Compound & Space group & Theory & Remark & Formation energy per atom [eV per atom] \\
\hline
Hf$_{3}$TiCN$_{3}$ & No. 25 & HSE & doubtful: it includes the strain energy of another functional's geometry & -1.62 \\
ScCo2Pb & Fm-3m & RPA@PBEsol & doubtful: it includes the strain energy of another functional's geometry & -0.13 \\
ordered Mg$_{0.25}$Hg$_{0.75}$Te & No. 215 & GGA-PBEsol & - & -0.30 \\
KNdTe$_{2}$ & No. 166 & BEEF-vdW & doubtful: it includes the strain energy of another functional's geometry & -1.43 \\
KPtF$_{6}$ & No. 148 & HSE & doubtful: it includes the strain energy of another functional's geometry & -1.70 \\
In$_{5}$Ga$_{2}$As$_{7}$ & No. 160 & GGA-PBEsol & - & -0.21 \\
K2PbCl6 & P-3m1 & mBEEF & - & -1.47 \\
V$_{2}$Ag$_{3}$Zn & No. 123 & HSE & not the ground state; doubtful: it includes the strain energy of another functional's geometry & 0.37 \\
ordered InP$_{0.8}$Sb$_{0.2}$ & No. 82 & BEEF-vdW & doubtful: it includes the strain energy of another functional's geometry & -0.17 \\
Ir$_{2}$In$_{2}$B & No. 71 & HSE & - & -0.34 \\
CoFe$_{7}$ & No. 225 & HSE & doubtful & 0.04 \\
MgLa$_{4}$Ga & No. 123 & GGA-PBEsol & - & -0.20 \\
V5Sn & Cmmm & LDA & doubtful: it includes the strain energy of another functional's geometry & -0.03 \\
ordered Sn$_{0.5}$Si$_{0.5}$O$_{2}$ & No. 17 & MS1 & - & -2.09 \\
AgAlSe$_{2}$ & No. 156 & GGA-PBEsol & - & -0.53 \\
Au$_{3}$BiS$_{4}$ & No. 121 & PBEsol+D3 & doubtful: it includes the strain energy of another functional's geometry & 0.04 \\
ZrNb$_{2}$CN$_{2}$ & No. 107 & GGA-PBEsol & - & -1.24 \\
FeCo$_{2}$In$_{4}$ & No. 139 & LDA & doubtful: it includes the strain energy of another functional's geometry & 0.10 \\
MgCu$_{3}$B & No. 194 & PET-OMAD-S (machine-learned potential) & - & 0.08 \\
Al$_{2}$Se$_{2}$S & No. 8 & r2SCAN+D3(BJ) & - & -1.08 \\
VTaCN & No. 187 & LAK & - & -0.75 \\
BaBiBS$_{4}$ & No. 12 & WC & doubtful: it includes the strain energy of another functional's geometry & -1.03 \\
Sr$_{2}$HfSnO$_{6}$ & No. 12 & AM05 & - & -2.86 \\
Ba$_{2}$LaTaSe$_{6}$ & No. 148 & GAM & - & -1.16 \\
InPS$_{2}$Se$_{2}$ & No. 1 & r²SCAN & - & -0.43 \\
TaZnGaAl & No. 119 & GGA-PBEsol & - & -0.16 \\
CsKTe & No. 131 & r²SCAN & - & -1.19 \\
ZrSn$_{2}$S$_{5}$Se & No. 156 & HSE06+D3(BJ) & - & -0.96 \\
MgCuInS3 & Cm & optPBE-vdW & doubtful: it includes the strain energy of another functional's geometry & -0.91 \\
Ta$_{3}$P$_{5}$ & No. 63 & PET-OMat-S (machine-learned potential) & - & -0.32 \\
Ti$_{3}$TaGa$_{2}$N$_{2}$ & No. 156 & RPA@r2SCAN & - & -1.10 \\
InSnAs & No. 216 & HSE & - & 0.28 \\